First-principles data

Task: estimate the r2SCAN+rVV10 result for SiH3(NMe2) adsorbed on amorphous SiO2 with 4.1 F per nm² (coverage 0.69 per nm², intact) (remark: one small patch, and a learned potential made the glass; the surface is metastable, as it has a lower form).
Answer: deformation energy of the surface 0.02 eV, deformation energy of the adsorbate 0.01 eV, interaction energy of the deformed adsorbate and surface -0.57 eV and nonlocal dispersion term of the adsorption energy -0.37 eV

Q: What does r2SCAN+rVV10 give for NH2 adsorbed on β-Si3N4(0001) with 6.0 NH2 and 6.0 NH per nm² (coverage 0.67 per nm², intact)?
A: The deformation energy of the surface is 0.15 eV, the deformation energy of the adsorbate is 0.00 eV, the interaction energy of the deformed adsorbate and surface is -0.47 eV, the nonlocal dispersion term of the adsorption energy is -0.11 eV, the zero-point energy change on adsorption is 0.09 eV and the highest harmonic wavenumber of the adsorbate is 3447 cm-1.

Q: What does r2SCAN+rVV10 give for acetone adsorbed on amorphous Al2O3 with 7.2 OH per nm² (coverage 0.90 per nm², intact) (remark: one small patch, and a learned potential made the glass; the surface is metastable, as it has a lower form)?
A: The deformation energy of the surface is 0.56 eV, the deformation energy of the adsorbate is 0.09 eV, the interaction energy of the deformed adsorbate and surface is -1.82 eV and the nonlocal dispersion term of the adsorption energy is -0.24 eV.

Q: What does r2SCAN+rVV10 give for Si2H6 on clean Si(100)-p(2×2) with buckled dimers (coverage 0.85 per nm², intact) (remark: at best metastable, as a reacted form is lower in r2SCAN+rVV10)?
A: The deformation energy of the surface is 0.08 eV, the deformation energy of the adsorbate is 0.10 eV, the interaction energy of the deformed adsorbate and surface is -0.81 eV and the nonlocal dispersion term of the adsorption energy is -0.27 eV.

Task: estimate the r2SCAN+rVV10 result for acetic acid adsorbed on hydroxylated monoclinic HfO2(001), with 7.6 bridging OH per nm² (coverage 0.95 per nm², intact) (remark: at best metastable, as a reacted form is lower in r2SCAN+rVV10).
Answer: deformation energy of the surface 0.38 eV, deformation energy of the adsorbate 0.21 eV, interaction energy of the deformed adsorbate and surface -1.98 eV and nonlocal dispersion term of the adsorption energy -0.27 eV

Task: estimate the r2SCAN+rVV10 result for RuCp2 adsorbed on bare TiN(100) (coverage 0.86 per nm², intact).
Answer: deformation energy of the surface 0.03 eV, deformation energy of the adsorbate 0.00 eV, interaction energy of the deformed adsorbate and surface -0.77 eV and nonlocal dispersion term of the adsorption energy -0.48 eV